First-principles data

Cu4BaSe3 (space group Cmcm, #63), As_Se (6-fold site), 1 out of 12 by HSE06 (remark: doubtful: it includes the strain energy of another functional's geometry) => ΔE_sub 1.1 eV
GaCoFe2 (space group P4/mmm, #123) by PBEsol => DOS within ~0.4 eV of EF 0.820 states/eV per atom, spin polarization near the Fermi level -57.73 %, maximum spin magnetic moment on a single atom 2.454 μB